triclinic KRhHCl6 [P1, triclinic]; HSE06 hybrid DFT; calculated bandgap 1.2 eV